Calculated properties

We ran Boltzmann equation in PET-MAD, on a structure that the potential relaxed and DFT didn't on Hf4BN3 in Pm-3m (temperature: 300) (remark: without scattering by electrons; metallic, and in good metals electrons carry most of the heat; the lattice part leaves out scattering by electrons, so may be too high) and found that its lattice thermal conductivity along b at 300 K by the Boltzmann equation in a learned potential is 29.45 W/(m K) and its lattice thermal conductivity along c at 300 K by the Boltzmann equation in a learned potential is 29.45 W/(m K).
We ran r²SCAN+rVV10 on BiCdO$_{3}$ in R3, #146 and found that its shear modulus is 39 GPa and its Young's modulus is 106 GPa.
When AgAlP$_{2}$S$_{6}$ in C2, #5 is calculated with the RPA on parting layers (on PBEsol's orbitals, with r²SCAN+D4's spacing and relaxation), the exfoliation energy by the RPA is 14.8 meV/Å².
We ran LDA on the (001) Ca$_{2}$InN surface in Cmcm, #63 and found that its surface energy is 0.8 J/m2.
When the point defect $\mathrm{He_{i}}$ in CSc$_{2}$ in P$\bar{3}$m1, #164 is calculated with r2SCAN (remark: in a cell of 18 atoms), the binding energy of one added He atom is -1.04 eV and the volume that one added He atom takes up is 3.0 Å³.
When the (100) surface of PtSnO4 in I41md is calculated with r2SCAN, the surface energy is 1.5 J/m2.
We ran PBEsol on Ti2NbBi in P4/mmm and found that its volume is 18 Å³/atom.
We ran HSE06 on Gd8TaNb7O32 in C2 and found that its calculated band gap with spin-orbit coupling is 5.26 eV.